DFT results

Crystal & Space group & System & Theory & Total spin population on the C atoms [electrons] & Total spin population on the Mg atoms [electrons] & Total spin population on the N atoms [electrons] \\
\hline
carbon & Fd$\bar{3}$m, No. 227 & (N$_\text{C}$–Mg$_\text{C}$) defect complex, charge 0, spin 1/2, about Cs symmetry & HSE06 hybrid DFT & 0.94 & 0.06 & 0.00 \\